Simulation summary

Compound & System & Functional & Remark & Result \\
\hline
amorphous-phase InGaZnO$_{4}$ & Ga atom (with a share of the trapped electrons; neighbours O at 1.96, 2.04, 2.10 and 2.20 Å; nearest metal In at 2.74 Å; 3.24 Å from the defect) at interstitial H (charge -1; as a hydroxyl; nearest metals Ga at 2.5 Å, Ga at 2.7 Å, In at 2.8 Å, Ga at 3.2 Å and Zn at 3.2 Å) & HSE06 on r2SCAN geometries & such values missed their lab check; a learned potential made the glass; it may ionize in a larger cell; metals trap two of the electrons, and in HSE06 such forms are almost never as stable as charge +1; includes a lasting rearrangement of the glass & ⁷¹Ga QCC (C_Q) -19.2 MHz; EFG asymmetry parameter η 0.20 \\
amorphous-phase Ga$_{2}$O$_{3}$ & Ga atom (bonded to 4 O; 2.39 Å from the defect) at an O vacancy holding two H (charge +2; as one H on metal and a hydroxyl; the missing O was bonded to 3 Ga; nearest metals Ga at 1.8 Å, Ga at 1.8 Å, Ga at 2.6 Å, Ga at 3.1 Å and Ga at 3.5 Å) & LAK on r2SCAN geometries & such values missed their lab check; a learned potential made the glass & ⁷¹Ga QCC (C_Q) -19.4 MHz \\